{"compound": "Si2Cl6(ads) → SiCl2SiCl3(ads) + Cl(ads) on tetragonal MoSi2(110) (Mo/Si termination)", "method": "harmonic transition-state theory on rev-vdW-DF2", "remark": "this method missed its lab check on barriers; the barrier may be too low, as DFT didn't follow the whole path; it probably has a faster way to split", "log₁₀ of the forward rate constant kf (s⁻¹) at 200 °C": 11.8, "log₁₀ of the forward rate constant kf (s⁻¹) at 300 °C": 11.9, "log₁₀ of the forward rate constant kf (s⁻¹) at 400 °C": 12.0, "log10 of the reverse reaction rate per site in s⁻¹ at unit coverages and 300 °C": 3.6, "base-10 logarithm of the reactive sticking coefficient at 300 °C": 0.0}